First-principles data

* amorphous InGaZnO4 of low density (4.75 g/cm³), Zn atom (bonded to 4 O; 3.73 Å from the defect) at an O vacancy holding one H (charge +1; as H on metal; the missing O was bonded to 2 In and 1 Zn; nearest metals In at 2.1 Å, Zn at 2.5 Å, In at 2.6 Å, Zn at 2.9 Å and Zn at 3.7 Å): r²SCAN (remark: not checked against measurements; a learned potential made the glass; without the cell's charged background, about 0.2 eV higher per unit of positive charge; with the core hole its sign may differ) initial-state contribution to the Zn 1s binding energy shift from the average over Zn atoms in the defect-free film 0.32 eV, initial-state Zn 1s core-level binding energy shift relative to the same atom in the defect-free structure 0.24 eV